DFT results

At the hybrid DFT (HSE06) level, P on Ga's site in GaAlSb2 (space group P-4m2) (an ordered alloy) (remark: a charge may not be stable) shows a highest stable charge state of 2 e.
According to hybrid DFT (HSE06), Br on O's site in MgZnO2 (space group Pmc21) (an ordered alloy, on the 2a site with 2 Mg + 2 Zn neighbours at a mean 1.98 Å) (remark: a further charge may be stable; this method missed its lab check) has a highest stable charge state of 1 e and a lowest stable net charge of 0.00 e.
At the r2SCAN with HSE06 band edges level, As on Ga's site in Ga3AlP4 (space group P-43m) (an ordered alloy) shows a highest stable charge state of 2 e and a lowest stable net charge of 0.00 e.
At the hybrid DFT (HSE06) level, Ba on Zn's site in zinc-blende ZnS (space group F-43m) (remark: a charge may not be stable) shows a highest stable charge state of 2 e.
At the r2SCAN+rVV10 with HSE06 band edges level, a Li-for-Mo substitution in 2H-molybdenum ditelluride (space group P6<sub>3</sub>/mmc) (remark: a charge may not be stable) shows a highest stable charge state of 1 e and a lowest stable net charge of -3 e.
According to hybrid DFT (HSE06), a Mo-for-Al substitution in cubic ordered In<sub>0.25</sub>Al<sub>0.75</sub>P (space group P-43m) (chemically ordered alloy) has a highest stable charge state of 1 e and a lowest stable net charge of -1 e.
At the hybrid DFT (HSE06) level, an In-for-Sb substitution in orthorhombic antimony sulfide (Wyckoff 4c, CN = 5 (S), d<sub>avg</sub> = 2.70 Å) (remark: a further charge may be stable) shows a highest stable charge state of 0.00 e and a lowest stable net charge of -2 e.
At the hybrid DFT (HSE06) level, interstitial Pt in Si2CN4 (space group Aea2) (remark: a lower state may be missing; a further charge may be stable; this method missed its lab check) shows a highest stable charge state of 2 e.
At the r2SCAN+rVV10 with HSE06 band edges level, interstitial F in Al4Sb3As (space group P-43m) (an ordered alloy) (remark: a lower state may be missing) shows a highest stable charge state of 1 e and a lowest stable net charge of -1 e.
At the r2SCAN+rVV10 with HSE06 band edges level, interstitial Mn in 2H-MoSe2 (space group P63/mmc) (remark: a lower state may be missing; a further charge may be stable) shows a highest stable charge state of 2 e and a lowest stable net charge of -1 e.
At the r2SCAN with HSE06 band edges level, a P-for-O substitution in monoclinic hafnia (space group P2<sub>1</sub>/c) (substitutional on Wyckoff letter e (multiplicity 4), CN(Hf) = 3, CN(O) = 1, overall mean neighbour distance 2.19 Å) (remark: this method missed its lab check) shows a highest stable charge state of 7 e.
At the DD-RSH-CAM level, a Cu-for-Ti substitution in tetragonal perovskite BTO (remark: the perfect host is probably unstable at 0 K; a further charge may be stable; this method missed its lab check) shows a highest stable charge state of 1 e.
At the hybrid DFT (HSE06) level, a Pd interstitial defect in hawleyite (cadmium sulphide) (remark: a lower state may be missing; a further charge may be stable; a charge may not be stable; this method missed its lab check) shows a highest stable charge state of 2 e.
According to hybrid DFT (HSE06), Mg on Ga's site in Ga7AlAs8 (space group F-43m) (an ordered alloy, on the 24g site with 4 As neighbours at a mean 2.46 Å) (remark: not checked against measurements) has a highest stable charge state of 0.00 e and a lowest stable net charge of -1 e.
According to r2SCAN+rVV10 with HSE06 band edges, a Re-for-Ge substitution in triclinic ordered GeSe<sub>0.75</sub>S<sub>0.25</sub> (space group P-1) (ordered alloy, 2i site coordinated by 1 S and 2 Se, mean distance 2.53 Å) has a highest stable charge state of 1 e and a lowest stable net charge of -1 e.
According to hybrid DFT (HSE06), a Zr-for-Zn substitution in tetragonal zinc orthostannate (Zn<sub>2</sub>SnO<sub>4</sub>) (space group P4<sub>1</sub>22) (substitutional site 4a, coordination number 6 with O ligands, mean bond length at the site 2.13 Å) (remark: a further charge may be stable) has a highest stable charge state of 2 e and a lowest stable net charge of 0.00 e.